orthorhombic SnGeSi₂O₈ in Cmmm, biaxially strained by +1.6% in the (001) plane
functional: optB88-vdW
calculated band gap: 1.8 eV